Calculated properties

Calculations on Fe on a lattice site (Fe_Au) in body-centered cubic Au (1/32 substitution) with GGA-PBEsol yield a substitution energy of 0.70 eV.
With HSE06, we obtain for Zr substituting for Hf in HfTiGe in P4/nmm (1 in 8) a substitution energy of -0.23 eV.
With r²SCAN, we obtain for a Br dopant on a Se site (Br_Se) (site 3 of 3) in Mg2Zn4S3Se3 in Pm (1/6 substitution) a substitution energy of 1.77 eV.
Calculations on an In dopant on a Zn site (In_Zn) (site 2 of 2) in Rh3Zn in R-3m (1/9 substitution) with GGA-PBEsol yield a substitution energy of 0.07 eV.
Calculations on Ag substituting for Cd in BaCaCdSb2 in Cmc21 (1 in 6) with optB88-vdW (remark: doubtful: it includes the strain energy of another functional's geometry) yield a substitution energy of 0.54 eV.
Calculations on an Ir dopant on a Rh site (Ir_Rh) in CaRhN in P4_2/mmc (1/8 substitution) with GGA-PBEsol yield a substitution energy of -0.09 eV.
With SevenNet-0 (machine-learned potential), we obtain for a Zn dopant on a Mg site (Zn_Mg) in CaMgIn in I4/mmm (1/10 substitution) a substitution energy of 0.05 eV.
Calculations on Si substituting for Al (next to 1 Ag, 6 Al and 5 Cu) in Ag3Cu2Al5 in Cm (1 in 15) with GGA-PBEsol yield a substitution energy of 0.56 eV.